Simulation summary

cubic intermetallic Sr₁₂Cu₆In (No. 204)
functional: r2SCAN
unscreened plasma energy of free electrons: 1.82 eV
lowest plasmon: 6.99 eV
plasmonic quality −ε1/ε2 at 633 nm: 0.41
sunlight absorbed by an opaque piece: 41 %
daylight through a 10 nm film: 43 %
mean interband ε2 from 800 to 2500 nm: 32

Pd5Te7 (C2/m)
functional: r2SCAN
unscreened plasma energy of free electrons: 3.34 eV
least unscreened plasma energy over polarisations: 2.84 eV
lowest plasmon: 17.03 eV
plasmonic quality −ε1/ε2 at 633 nm: 0.75
sunlight absorbed by an opaque piece: 31 %
daylight through a 10 nm film: 26 %

BaNi6B4 (P-3m1)
functional: r2SCAN
unscreened plasma energy of free electrons: 3.17 eV
least unscreened plasma energy over polarisations: 3.01 eV
lowest plasmon: 9.82 eV
sunlight absorbed by an opaque piece: 48 %
daylight through a 10 nm film: 34 %
width of hyperbolic range: 0.00 eV

cubic intermetallic Ca₃Pd₄Al₄ (No. 217)
functional: r2SCAN
unscreened plasma energy of free electrons: 3.68 eV
lowest plasmon: 11.30 eV
plasmonic quality −ε1/ε2 at 633 nm: 0.68
sunlight absorbed by an opaque piece: 36 %
daylight through a 10 nm film: 35 %
mean interband ε2 from 800 to 2500 nm: 33

monoclinic intermetallic Mg₂Ir₂Zn₃ (No. 12)
functional: r2SCAN
unscreened plasma energy of free electrons: 4.28 eV
least unscreened plasma energy over polarisations: 3.85 eV
lowest plasmon: 14.22 eV
sunlight absorbed by an opaque piece: 46 %
daylight through a 10 nm film: 24 %
width of hyperbolic range: 0.00 eV

tetragonal intermetallic Sr₂Pt₃AgBi₄ (No. 115)
functional: r2SCAN+rVV10
unscreened plasma energy of free electrons: 3.74 eV
least unscreened plasma energy over polarisations: 2.89 eV
lowest plasmon: 11.86 eV
plasmonic quality −ε1/ε2 at 633 nm: 0.20
sunlight absorbed by an opaque piece: 45 %
daylight through a 10 nm film: 39 %

tetragonal intermetallic La₂Ag₃ZnIn₄ (No. 115)
functional: r2SCAN
unscreened plasma energy of free electrons: 4.64 eV
least unscreened plasma energy over polarisations: 3.99 eV
lowest plasmon: 11.04 eV
plasmonic quality −ε1/ε2 at 633 nm: 0.35
sunlight absorbed by an opaque piece: 40 %
daylight through a 10 nm film: 34 %

rhombohedral intermetallic La₂PdPt (No. 166)
functional: r2SCAN
unscreened plasma energy of free electrons: 4.62 eV
least unscreened plasma energy over polarisations: 4.52 eV
lowest plasmon: 11.02 eV
plasmonic quality −ε1/ε2 at 633 nm: 1.3
sunlight absorbed by an opaque piece: 42 %
daylight through a 10 nm film: 45 %

orthorhombic intermetallic La₂AgAu (No. 31)
functional: r2SCAN
unscreened plasma energy of free electrons: 2.52 eV
least unscreened plasma energy over polarisations: 2.31 eV
lowest plasmon: 11.05 eV
plasmonic quality −ε1/ε2 at 633 nm: 0.60
sunlight absorbed by an opaque piece: 39 %
daylight through a 10 nm film: 39 %

monoclinic intermetallic Ag₅Au₄Zn₂ (No. 10)
functional: r2SCAN
unscreened plasma energy of free electrons: 6.36 eV
least unscreened plasma energy over polarisations: 5.71 eV
plasmonic quality −ε1/ε2 at 633 nm: 1.8
sunlight absorbed by an opaque piece: 21 %
daylight through a 10 nm film: 38 %
width of hyperbolic range: 0.00 eV

ZrIrGe2 (Immm)
functional: r2SCAN
unscreened plasma energy of free electrons: 2.94 eV
least unscreened plasma energy over polarisations: 2.50 eV
lowest plasmon: 19.48 eV
sunlight absorbed by an opaque piece: 50 %
daylight through a 10 nm film: 21 %
width of hyperbolic range: 0.00 eV

cubic intermetallic Pt₇Zn (No. 225)
functional: r2SCAN
unscreened plasma energy of free electrons: 7.31 eV
plasmonic quality −ε1/ε2 at 633 nm: 1.3
sunlight absorbed by an opaque piece: 22 %
daylight through a 10 nm film: 25 %
mean interband ε2 from 800 to 2500 nm: 47

hexagonal titanium gallium carbide (Ti₄GaC₃) (No. 194)
functional: r2SCAN
unscreened plasma energy of free electrons: 3.15 eV
least unscreened plasma energy over polarisations: 1.63 eV
lowest plasmon: 12.30 eV
sunlight absorbed by an opaque piece: 47 %
daylight through a 10 nm film: 24 %
width of hyperbolic range: 0.00 eV

rhombohedral barium palladium zinc boride (Ba₂Pd₆ZnB) (No. 166)
functional: r2SCAN
unscreened plasma energy of free electrons: 3.16 eV
least unscreened plasma energy over polarisations: 2.99 eV
lowest plasmon: 10.43 eV
sunlight absorbed by an opaque piece: 48 %
daylight through a 10 nm film: 25 %
width of hyperbolic range: 0.00 eV

cubic intermetallic MgIrPdIn (No. 216)
functional: r2SCAN
unscreened plasma energy of free electrons: 5.98 eV
lowest plasmon: 14.88 eV
plasmonic quality −ε1/ε2 at 633 nm: 0.43
sunlight absorbed by an opaque piece: 35 %
daylight through a 10 nm film: 34 %
mean interband ε2 from 800 to 2500 nm: 27

Sr2AuIn (P4/mmm)
functional: r2SCAN
unscreened plasma energy of free electrons: 4.60 eV
least unscreened plasma energy over polarisations: 3.86 eV
lowest plasmon: 10.11 eV
plasmonic quality −ε1/ε2 at 633 nm: 0.77
sunlight absorbed by an opaque piece: 34 %
daylight through a 10 nm film: 48 %